Calculated properties

rSCAN gives ordered In0.25Ga0.75Se0.25S0.75 [P3m1] (remark: doubtful: it includes the strain energy of another functional's geometry) an enthalpy of formation of -0.73 eV per atom.

DFT-PBE gives HfSi3C2Ge2 [P3m1] (remark: doubtful: it includes the strain energy of another functional's geometry) an enthalpy of formation of 0.16 eV per atom.